Computed values

cassiterite (SnO2), Si interstitial, with the pure elements as reservoirs | rev-vdW-DF2 with HSE06 band edges (remark: a lower state may be missing; an unsure finite-size correction; not checked against measurements) | formation energy with the Fermi level at midgap: -4.00 eV | thermodynamically stable charge state at E_F = E_VBM + E_g/2: 4 e
amorphous indium gallium zinc oxide with an atomic ratio of In:Ga:Zn = 3:1:2, O atom (bonded to 3 In at 1.99 to 2.19 Å), defect-free, quenched sample 4 | LAK on r²SCAN geometries (remark: such values missed their lab check; a learned potential made the glass) | ¹⁷O quadrupolar coupling constant C_Q: -4.73 MHz